Simulation summary

We ran r²SCAN+rVV10 on the (100) surface of Sr2PbGe2 in Cmmm (4.0 Å film) and found that its surface formation energy is 0.9 J m-2.